{"formula": "AuTlGa", "sg": "Imma", "xc": "DFT-PBE", "density of states within about 0.4 eV of the Fermi energy [states/eV per atom]": 0.338}
{"formula": "CdMnZnTe3", "sg": "Imm2", "case": "(010) slab, 6.6-Å-thick slab", "xc": "PW91+U", "maximum spin magnetic moment on a single atom [μB]": 4.546}
{"formula": "LaYAl2O6", "sg": "R32", "case": "neutral missing La atom, 40-site supercell, all Δμ = 0 relative to the elemental phases", "xc": "RPBE", "remark": "doubtful: it includes the strain energy of another functional's geometry", "E_f [eV]": 12.22}
{"formula": "WSeTe", "sg": "P63mc", "case": "sheet, 4 layers", "xc": "DFT (LDA)", "remark": "doubtful", "electron affinity χ [eV]": 5.54}
{"formula": "ordered Mg0.5Zn0.5Se", "sg": "R3m", "case": "(11-20) slab, 6.1-Å-thick slab", "xc": "DFT (r2SCAN)", "IP [eV]": 6.03}
{"formula": "ZrO2", "sg": "P42/nmc", "case": "P substituting for O, 1 in 16", "xc": "DFT-PBEsol", "net spin magnetisation per cell [μB]": 1, "maximum spin magnetic moment on a single atom [μB]": 0.220}
{"formula": "ordered Zr0.75Hf0.25O2", "sg": "Amm2", "case": "neutral interstitial Li, 24-site supercell, all Δμ = 0 relative to the elemental phases", "xc": "PW91", "remark": "doubtful: it includes the strain energy of another functional's geometry", "E_f [eV]": 1.77}
{"formula": "platinum disulphide", "sg": "P-3m1", "case": "2D form, 2L", "xc": "hybrid DFT (HSE06)", "electron affinity χ [eV]": 4.59}